DFT results

At the rev-vdW-DF2//r2SCAN+rVV10 level, the etch step (*O)2Si(OH)2 + H2O(g) → (*O)Si(OH)3 + *OH (H2O breaking the Si-O back bond; once the site has reacted with 1 H2O) on Si2N2O (amorphous, surface groups per nm²: 1.7 NH2, 3.4 OH, 3.4 NH) (four-coordinate Si site, Si-O = 1.60/1.63/1.63/1.63 Å in the initial state, 1.60 Å bond dissociates, 1.18 nm² periodic cell) (remark: not checked against measurements; one patch of a glass that a learned potential made; one site of one small amorphous model; the surface is metastable, as it has a lower form) shows a reactant adsorption energy (negative if bound) of -0.77 eV and a ΔE_rxn (separated reactants → product, best site found) of -1.06 eV.

According to rev-vdW-DF2//r2SCAN+rVV10, the reaction ZrCl4 → ZrCl3* + Cl* (dissociative adsorption) on bare anatase TiO2(101) (1.16 nm² cell) (remark: not checked against measurements) has a reactant adsorption energy (negative if bound) of -2.22 eV, a product energy relative to the isolated reactants of -1.59 eV and a reaction energy from separated reactants to product at the most stable site found of -1.75 eV.

According to r2SCAN+rVV10, the reaction SiH3(NiPr2) → SiH3* + NiPr2* (dissociative adsorption) on bare Al(111) (1.10 nm² cell) (remark: not checked against measurements) has an adsorption energy before reaction (negative if bound) of -0.52 eV, a reaction energy ΔE, separated reactants → product of 0.42 eV and a reaction energy ΔE, separated reactants → product, at the most favorable site found of -0.34 eV.

According to RPBE//r2SCAN+rVV10, the etch step (*Si)2SiCl2 + Cl(g) → (*Si)SiCl3 + *Si• (Cl• breaking the Si-Si back bond; once the site has reacted with 1 Cl2) on Cl-terminated Si(111) with one Cl per top-layer Si atom (periodic surface cell, 1.15 nm² in area) (remark: not checked against measurements; an adsorbed atom starts beneath the surface; includes the strain of a crowded layer; without the halogen atom's spin-orbit coupling) has an adsorption energy before reaction (negative if bound) of -0.22 eV.

At the ωB97M-V//r2SCAN+rVV10 level, the reaction O-H* + ZrCl4 → O-ZrCl3* + HCl (first ligand exchange) on hydroxylated wurtzite ZnO(0001), with 5.6 bridging OH per nm² (1.08 nm² cell) (remark: not checked against measurements; a more strongly bound state lies off this path; the polar slab has an unscreened field) shows an adsorption energy before reaction (negative if bound) of -3.70 eV.

At the RPBE//r2SCAN+rVV10 level, the etch step (*Ge)2(*GeH)Ge(NH2) + HCl(g) → (*Ge)2GeCl(NH2) + *GeH2 (HCl breaking the Ge-Ge dimer bond) on H-terminated Ge(100)-(2×1) (one H per dimer atom) (simulation box with 1.28 nm² in-plane area) (remark: not checked against measurements; a proton is already shared or passed in the adsorbed state) shows a reactant adsorption energy (negative if bound) of -0.37 eV.

According to HSE06-D3(BJ)//r2SCAN+rVV10, the ligand transfer F* + AlCl(CH3)2 → Cl* + AlF(CH3)2, which hands Cl to a top Sn atom (originally bonded to 6 F) on SnF4(001) surface (periodic surface cell, 1.65 nm² in area) (remark: not checked against measurements) has an adsorption energy before reaction (negative if bound) of -1.32 eV, a ΔEr from isolated reactants to desorbed products of -0.57 eV, a final-state energy before desorption, relative to the separated reactants of -1.64 eV and an energy to desorb the gaseous product of 1.06 eV.

According to rev-vdW-DF2//r2SCAN+rVV10, the reaction La-O-H* + TiCl4 → La-O-TiCl3* + HCl (next cycle's ligand exchange; following O-H* + LaCp3 → O-La(C5H5)2* + CpH and then O-La(C5H5)2* + H2O → O-La(C5H5)(OH)* + CpH and then O-La(C5H5)(OH)* + H2O → O-La(OH)2* + CpH; the grafted La is bonded to two O and two OH of the surface) on OH-terminated α-cristobalite SiO2(101) with 4.9 OH nm⁻² as single silanols (simulation box cross-sectional area: 1.63 nm2) (remark: not checked against measurements; the starting surface has a lower form) has a reactant adsorption energy (negative if bound) of -1.68 eV, a ΔE from infinitely separated reactants to infinitely separated products of -0.91 eV, an energy of the separated products relative to the separated reactants for the best site identified of -0.93 eV, a reaction energy ΔE from non-interacting reactants to adsorbed products, desorption not included of -1.22 eV and an energy of desorption of the volatile reaction product of 0.31 eV.

According to HSE06-D3(BJ)//r2SCAN+rVV10 with a ωB97M-V cluster correction, the etch step Cl2(g) → Cl (on the site's neighbour Ge) + Cl (on the site's own Si), with the surface's Si-Ge parted (the first reaction of Cl2 near the Si-Si back bond of (*Ge)(*GeH)(*Si)SiH) on H-terminated Si0.5Ge0.5(100)-(2×1) with one H per dimer atom (at a site with one Si that starts bonded to H at 1.49, Si at 2.36, Ge at 2.40 and Ge at 2.45 Å, 1.22 nm² cell) (remark: not checked against measurements; one random arrangement of the alloy) has a reactant adsorption energy (negative if bound) of -0.19 eV and a ΔE (separated reactants → product) of -3.32 eV.

At the r2SCAN+rVV10 level, the reaction CCTBA → CO* + C11H10Co2O5* (dissociative adsorption) on uncovered W(110) surface (slab model with a 1.13 nm² lateral cell) (remark: not checked against measurements; a bond of the adsorbed molecule has already changed) shows an adsorption energy before reaction (negative if bound) of -8.72 eV.

According to RPBE//r2SCAN+rVV10, the ligand transfer F* + In(CH3)3 → CH3* + InF(CH3)2, which hands CH3 to a top Hf atom (originally bonded to 6 F) on amorphous form of HfF4 (periodic surface cell, 1.39 nm² in area) (remark: not checked against measurements; one site of one small amorphous model) has an adsorption energy before reaction (negative if bound) of 0.01 eV, a ΔEr from isolated reactants to desorbed products of 1.06 eV, a final-state energy before desorption, relative to the separated reactants of -0.05 eV and an energy to desorb the gaseous product of 1.11 eV.

At the r2SCAN+rVV10 level, the etch step (*N)SnF3 + HCl(g) → *NH + SnClF3(g) (HCl breaking the last Sn-N back bond; once the site has reacted with 2 HF; Sn in place of the reacting Si atom; the site also has a dative bond to *NH; the site also has a dative bond to *NH2) on NH2/NH-terminated β-Si3N4(0001) (6.0 NH2/nm², 6.0 NH/nm²) (simulation box with 1.50 nm² in-plane area) (remark: not checked against measurements; a proton is already shared or passed in the adsorbed state) shows a reactant adsorption energy (negative if bound) of -1.07 eV.

According to RPBE//r2SCAN+rVV10, the etch step PF3(g) → F (on 1 Al) + PF2 (on 1 Al and 1 O), with the surface's Al-O parted (PF3 breaking its P-F bond) on clean α-Al2O3(0001) surface (simulation box with 1.37 nm² in-plane area) (remark: not checked against measurements) has a reactant adsorption energy (negative if bound) of -0.09 eV and a ΔE (separated reactants → product) of -1.26 eV.

At the HSE06-D3(BJ)//r2SCAN+rVV10 level, the etch step *HfF + HF(g) → *HfF-F + H (on 1 O), where F is shared with Hf (HF splitting its H-F bond; once the site has reacted with 1 HF) on bare amorphous HfO2 surface (periodic surface cell, 1.19 nm² in area) (remark: not checked against measurements; one patch of a glass that a learned potential made) shows an adsorption energy before reaction (negative if bound) of -0.52 eV and a ΔE_rxn (separated reactants → product) of -0.37 eV.

According to r2SCAN+rVV10, the reaction Cl(g) + H* → HCl(g) (abstraction by a radical) at a surface C atom on H-covered diamond(001)-2×1 (1.01 nm² cell) (remark: not checked against measurements) has an adsorption energy before reaction (negative if bound) of -0.89 eV and a reaction energy after desorption of the gaseous product, relative to the separated reactants of -0.03 eV.

According to r2SCAN+rVV10, the ligand transfer Cl* + Hacnac → acnac* + HCl (acnac = 4-iminopent-2-en-2-olate), which hands acnac to a top Mg atom (originally bonded to 5 Cl) on MgCl2(10-14) surface (periodic surface cell, 1.56 nm² in area) (remark: not checked against measurements) has an adsorption energy before reaction (negative if bound) of -1.55 eV, a final-state energy before desorption, relative to the separated reactants of 0.06 eV and a net reaction energy including product desorption, relative to the separated reactants, for the lowest-energy surface form found of 0.09 eV.

According to r2SCAN+rVV10, the etch step *Zn + *SH + HCl(g) → *Zn-Cl + H2S(g) (HCl turning SH into H2S; once the site has reacted with 1 HCl) on sphalerite-type ZnS(110), clean surface (periodic surface cell, 1.22 nm² in area) (remark: not checked against measurements) has an adsorption energy before reaction (negative if bound) of -0.68 eV and a ΔEr from isolated reactants to desorbed products of 0.33 eV.

At the r2SCAN+rVV10 level, the etch step CF3I(g) → CF3 (near the surface, with no covalent bond to it) + I (on 2 Ni) (CF3I breaking its C-I bond) on bare NiO(100) (1.38 nm² cell) (remark: not checked against measurements; no Hubbard U) shows an adsorption energy before reaction (negative if bound) of -0.67 eV.

According to rev-vdW-DF2//r2SCAN+rVV10, the reaction Sb(CH3)3(g) → Sb(CH3)2* + CH3* (dissociative adsorption) at two atoms of one trimer (bare As and bare As) on bare InAs(111)B-(2×2) (slab model with a 1.92 nm² lateral cell) (remark: not checked against measurements) has an adsorption energy before reaction (negative if bound) of -0.51 eV and a reaction energy ΔE, separated reactants → product, at the most favorable site found of -0.62 eV.

At the HSE06-D3(BJ)//r2SCAN+rVV10 level, the ligand transfer F* + NbCl5 → Cl* + NbFCl4, which hands Cl to a top La atom (originally bonded to 9 F) on LaF3(0001) surface (periodic surface cell, 1.33 nm² in area) (remark: not checked against measurements) shows an adsorption energy before reaction (negative if bound) of -1.90 eV, a ΔEr from isolated reactants to desorbed products of -0.44 eV, a final-state energy before desorption, relative to the separated reactants of -1.18 eV and an energy to desorb the gaseous product of 0.74 eV.

At the rev-vdW-DF2//r2SCAN+rVV10 level, the ligand transfer Cl* + BBr3 → Br* + BClBr2, which hands Br to a top Cu atom (originally bonded to 3 Cl) on CuCl(110) (1.60 nm² cell) (remark: not checked against measurements; the whole slab distorted, so it may not be the real surface) shows an adsorption energy before reaction (negative if bound) of -0.46 eV, a final-state energy before desorption, relative to the separated reactants of -0.03 eV and a net reaction energy including product desorption, relative to the separated reactants, for the lowest-energy surface form found of -0.34 eV.

According to r2SCAN+rVV10, the reaction N2H4 → NHNH2* + H* (dissociative adsorption) on bare Nb(110) (1.23 nm² cell) (remark: not checked against measurements) has an adsorption energy before reaction (negative if bound) of -1.72 eV, a reaction energy ΔE, separated reactants → product of -3.07 eV and a reaction energy ΔE, separated reactants → product, at the most favorable site found of -3.53 eV.

According to rev-vdW-DF2//r2SCAN+rVV10, the ligand transfer F* + TiCl4 → Cl* + TiFCl3, which hands Cl to a top Ga atom (originally bonded to 3 F and 2 O; already with 2 Cl in place of as many F) on fluorinated β-Ga2O3(010) with 11.6×10¹⁴ F/cm² (periodic surface cell, 1.37 nm² in area) (remark: not checked against measurements; the surface is metastable, as it has a lower form) has an adsorption energy before reaction (negative if bound) of -1.05 eV.

At the RPBE//r2SCAN+rVV10 level, the ligand transfer F* + GeCl4 → Cl* + GeFCl3, which hands Cl to a top Mg atom (originally bonded to 5 F) on MgF2(110) surface (periodic surface cell, 1.58 nm² in area) (remark: not checked against measurements) shows an adsorption energy before reaction (negative if bound) of 0.21 eV.